DFT results

Within DFT (LDA), Sn₇C (space group #25) is found to have a DOS within ~0.2 eV of E_F of 0.208 states/eV per atom.
IrRu₅ (space group #65) (under biaxial strain of -3% in the (001) plane) was studied in DFT-PBEsol, where its DOS within ~0.2 eV of E_F equals 0.936 states/eV per atom, its E_strained − E_unstrained equals 49.45 meV per atom and its avg. in-plane stress (+ = tension) equals -20.02 GPa.
NbRu₅Al₄ (space group #123) was studied in DFT-HSE06, where its DOS within ~0.2 eV of E_F equals 0.332 states/eV per atom.
B2 ReAl was studied in PBEsol+SOC, where its DOS within ~0.2 eV of E_F equals 1.020 states/eV per atom.